Calculated properties

With HSE12s, we obtain for Ba2Sr3LaCa6 in I4mm (remark: doubtful: the cell and its end members may not have kept one structure) a BaSr2Ca3–BaLa2Ca3 mixing energy (P4/mmm endmembers as reference) of 14.98 meV per atom.